## Si0.5Ge0.5(100) 2×1 with a single H bonded to each dimer atom, etch step (*Ge)SiH3 + H(g) → *Ge• + SiH4(g) (H• breaking the last Si-Ge back bond, from the Si side; once the site has reacted with 2 H2), one Si at the site coordinated before the step to H at 1.48, 1.48 and 1.49 Å and Ge at 2.39 Å, 1.22 nm² simulation cell
r2SCAN+rVV10 results
remark: not checked against measurements; its electronic state is in doubt; one random arrangement of the alloy
reaction energy to the adsorbed products, referenced to the separated reactants, excluding desorption: -1.80 eV
desorption energy of the volatile product: 0.24 eV

## GaN(10-10) with each topmost Ga capped by one NH2 and each topmost N by one H, etch step *NH + HCl(g) → Cl (on 1 Ga) + *NH-H (HCl splitting its H-Cl bond), 0.99 nm² surface cell
RPBE//r2SCAN+rVV10 results
remark: not checked against measurements
reaction energy from separated reactants to product: 1.57 eV

## surface reaction HBr* + O* → OH* + Br* on the W(110) surface
RPBE//rev-vdW-DF2 results
remark: not checked against measurements
reaction energy with each species adsorbed separately: -1.05 eV

## dissociation of adsorbed SiHF into adsorbed SiH and F on Si/Ti-terminated C54 TiSi2(131) (a < b < c setting)
optB88-vdW//rev-vdW-DF2 results
remark: not checked against measurements
reaction energy with each species adsorbed separately: -0.70 eV

## amorphous Si2N2O with 1.7 NH2, 3.4 OH and 3.4 NH per nm², reaction NH2* + aniline → NHPh* + NH3 (surface group's replacement), 1.18 nm² supercell
HSE06-D3(BJ)//r2SCAN+rVV10 results
remark: not checked against measurements; its edge-sharing tetrahedra may be unusually reactive; one patch of a glass that a learned potential made
E_rxn (non-interacting reactants to non-interacting products): -0.29 eV
ΔE_rxn from separated reactants to products still adsorbed on the surface: -0.70 eV
E_des of the gas-phase product: 0.41 eV

## elementary step AlCl3* + CuCl* → AlCl4* + Cu* on Al-terminated θ-CuAl2(001)
rev-vdW-DF2 results
remark: this method puts whole depositions too far uphill; the surface itself rearranges
reaction energy with each species adsorbed separately: 0.05 eV

## TiN(100) (clean surface), reaction [CH3O]* + Ru(PhEt)(Et-chd) → [CH3O]Ru(PhEt)* + Et-chd (Ru(PhEt)(Et-chd) = (1-ethyl-1,4-cyclohexadiene)(ethylbenzene)ruthenium) at a full inhibitor layer of trimethoxy(propyl)silane (bound by Si(nPr)(OMe)3 → SiC5H13O2* + CH3O*; 1.7 per nm²), 1.78 nm² supercell
r2SCAN+rVV10 results
remark: not checked against measurements; a spectator ligand has slipped on or left its metal
reaction energy to the adsorbed products, relative to the separated reactants: -0.02 eV

## the reaction Ta((CH3)3CN)(NH3)* → Ta((CH3)3CN)(NH2)* + H* on N-terminated ε-TaN(10-11)
rev-vdW-DF2 results
remark: this method puts whole depositions too far uphill
reaction energy with each species adsorbed separately: -1.67 eV

## bare Ru(0001) surface, reaction RuO4 → RuO3* + O* at a full inhibitor layer of ethanethiol (bound by EtSH → C2H5S* + ½ H2; 6.3 per nm²), 1.57 nm² supercell
r2SCAN+rVV10 results
remark: not checked against measurements; the inhibitors move aside, over an unknown barrier
reaction energy to the adsorbed products, relative to the separated reactants: -2.89 eV

## *AlF2I → *AlFI + *F on the Al/Ir-terminated IrAl(110) facet
optB88-vdW//rev-vdW-DF2 results
remark: this method puts whole depositions too far uphill; a pose with a barely broken bond is lower
reaction energy with each species adsorbed separately: 0.93 eV

## C2H5* → CH3* + CH2* on Co(0001)
RPBE//rev-vdW-DF2 results
remark: not checked against measurements
reaction energy with each species adsorbed separately: 0.23 eV

## EtCpH* → EtCp* + H* on the Mo(110) surface, EtCpH: 1-ethylcyclopentadiene
r2SCAN+rVV10//rev-vdW-DF2 results
remark: not checked against measurements
reaction energy with each species adsorbed separately: -0.75 eV

## amorphous HfO2 film surface with an areal OH density of 6.7/nm², reaction Hf(NMe2)4 → HfC8H24N4(H)* (in which the surface's O-H bond parts, with what it took from the surface in brackets; Hf(NMe2)4 = tetrakis(dimethylamido)hafnium) at a full inhibitor layer of methanesulfonic acid (bound by MeSO3H + OH* → CH3SO3* + H2O; 4.2 per nm²), 1.19 nm² supercell
ωB97M-V//r2SCAN+rVV10 results
remark: not checked against measurements; a product has no bond to the surface, and might desorb; one patch of a glass that a learned potential made; other bonds change too
reaction energy to the adsorbed products, relative to the separated reactants: -0.65 eV

## *CH2NH → *CH2 + *NH on the Si-terminated (110) facet of Mo5Si3
r2SCAN+rVV10//rev-vdW-DF2 results
remark: not checked against measurements
reaction energy with each species adsorbed separately: -0.55 eV

## the reaction ScCp2Cl* + AlH3* → ScCp2* + AlH3Cl* on Al/Sc-terminated Al3Sc(111)
rev-vdW-DF2 results
remark: this method puts whole depositions too far uphill
reaction energy with each species adsorbed separately: 0.40 eV

## the reaction Al(CH3)3Br* + TiBr3* → Al(CH3)2Br* + Ti(CH3)Br3* on Al-terminated Al3Ti(110)
RPBE//rev-vdW-DF2 results
remark: this method puts whole depositions too far uphill; the program warned about an electronic state; an adsorbate has partly split
reaction energy with each species adsorbed separately: -0.19 eV

## dried amorphous SiO2, with strained, exposed Si and 1.4 free OH per nm², reaction PH2(tBu) → PH(tBu)* + H* (opening one of the surface's Si-O bonds; PH2(tBu) = (tert-butyl)phosphine), 1.45 nm² cell
rev-vdW-DF2//r2SCAN+rVV10 results
remark: not checked against measurements; one patch of a glass that a learned potential made; the slab has a lower form
reaction energy to the adsorbed products, relative to the separated reactants: -0.66 eV

## AlN in non-crystalline form, reaction Al-N + NH3 → Al-NH2 + H-N of one molecule with one Al-N bond, a single bond of length 2.06 Å selected for low TS energy, target Al bound to 5 N, departing N bound to 4 Al at 99°, 116° and 137° from the bond
r2SCAN on r2SCAN+rVV10 geometries results
remark: the same calculation in r2SCAN+rVV10 missed its lab check on reaction energies; a learned potential made the glass; other bonds change too; the search is unsure in glasses with a metal
overall reaction energy from the free gas molecule and guest-free glass to the product (negative if downhill): 0.57 eV

## amorphous Ta3N5, reaction Ta-N + HF → Ta-F + H-N of one molecule with one Ta-N bond, at one 1.91 Å bond picked as typical, with the attacked Ta bonded to 5 N, and the leaving N to 3 Ta at angles of 118° and 127° to the bond
PBE0-D3(BJ) on r2SCAN+rVV10 geometries results
remark: the same calculation in r2SCAN+rVV10 missed its lab check on reaction energies; a learned potential made the glass; other bonds change too; the search is unsure in glasses with a metal; the molecule splits at another bond first; the attacked bond doesn't fully break
overall reaction energy from the free gas molecule and guest-free glass to the product (negative if downhill): -0.06 eV

## *CH2CCH2 → *CH2CCH + *H on the Al/Rh-terminated RhAl(110) facet
RPBE//rev-vdW-DF2 results
remark: not checked against measurements
reaction energy with each species adsorbed separately: -0.25 eV

## OH-covered Cu2O(100) (5.6 bridging OH per nm²), a model for native Cu oxide, reaction [C5H7O2]* + Ru(tmm)(CO)3 → [C5H7O2]Ru(tmm)(CO)2* + CO (Ru(tmm)(CO)3 = tricarbonyl(trimethylenemethane)ruthenium) at a full inhibitor layer of acetylacetone (enol) (bound by Hacac + OH* → C5H7O2* + H2O; 2.8 per nm²), less one molecule per cell,, 1.43 nm² supercell
optB88-vdW//r2SCAN+rVV10 results
remark: not checked against measurements
reaction energy to the adsorbed products, relative to the separated reactants: 0.83 eV

## amorphous Al2O3 with 7.2 F per nm², reaction MoO2Cl2 → MoO2Cl* + Cl* at a full inhibitor layer of aniline (bound by aniline → aniline*; 0.9 per nm²), 1.11 nm² cell
r2SCAN+rVV10 results
remark: not checked against measurements; in the adsorbed product the ligand only bridges to the surface; one patch of a glass that a learned potential made; the slab has a lower form
reaction energy to the adsorbed products, relative to the separated reactants: -0.68 eV

## IrH(PF3)3* → IrH(PF3)2* + PF3* on Ir(111)
optB88-vdW//rev-vdW-DF2 results
remark: this method puts whole depositions too far uphill
reaction energy with each species adsorbed separately: -0.53 eV

## AlH(CH3)2F_ads → AlH(CH3)2_ads + F_ads on aluminum-terminated Al3Ta(110)
rev-vdW-DF2 results
remark: this method puts whole depositions too far uphill
reaction energy with each species adsorbed separately: 0.22 eV

## Zr2Al2O7 in non-crystalline form, reaction Al-O + HF → Al-F + H-O of one molecule with one Al-O bond, at a 1.85 Å scissile bond chosen as representative, where the attacked aluminum has 6 O ligands and the leaving oxygen binds 2 Al and 1 Zr at 111° and 114° to the bond
rev-vdW-DF2 on r2SCAN+rVV10 geometries results
remark: the same calculation in r2SCAN+rVV10 missed its lab check on reaction energies; a learned potential made the glass; other bonds change too; the search is unsure in glasses with a metal; the molecule falls apart with no barrier; the attacked bond doesn't fully break
overall reaction energy from the free gas molecule and guest-free glass to the product (negative if downhill): -0.23 eV

## *SiClCH3 → *CH3 + *SiCl on the Si-terminated (111) facet of CoSi2
r2SCAN+rVV10//rev-vdW-DF2 results
remark: not checked against measurements
reaction energy with each species adsorbed separately: -0.07 eV

## the reaction CH* → C* + H* on Ni(111)
optB88-vdW//rev-vdW-DF2 results
remark: not checked against measurements
reaction energy with each species adsorbed separately: 0.48 eV

## ScSi(010) surface reaction cyclo[C(CH3)(SiCl2)CHCHCHCH](ad) → cyclo[C(CH3)(SiCl)CHCHCHCH](ad) + Cl(ad) (Sc/Si-terminated, axis convention c < a < b)
r2SCAN+rVV10//rev-vdW-DF2 results
remark: not checked against measurements; the program warned about an electronic state
reaction energy with each species adsorbed separately: 0.18 eV

## decomposition of adsorbed Mo(NH2)F5 to adsorbed MoF5 and NH2 over the Mo/N-terminated (001) surface of β-Mo2N
optB88-vdW//rev-vdW-DF2 results
remark: this method puts whole depositions too far uphill
reaction energy with each species adsorbed separately: -1.69 eV

## Al(CH3CH(CH3)O)I* → AlI* + CH3CH(CH3)O* on the Al-terminated γ-TiAl(110) surface
rev-vdW-DF2 results
remark: this method puts whole depositions too far uphill
reaction energy with each species adsorbed separately: 0.36 eV

## decomposition of surface-bound RuO3(OH) to RuO4* and H* on Ru/Si-terminated CsCl-type RuSi (110)
r2SCAN+rVV10//rev-vdW-DF2 results
remark: this method puts whole depositions too far uphill
reaction energy with each species adsorbed separately: 0.45 eV

## clean Si(001)-2×1, strained by −3.0% in its plane, reaction Sb (adatom) + Si (top layer) → Sb (top layer) + Si (adatom) (an adatom's exchange into the top layer), 2.22 nm² cell
RPBE//r2SCAN+rVV10 results
remark: not checked against measurements
ΔE_rxn: -0.13 eV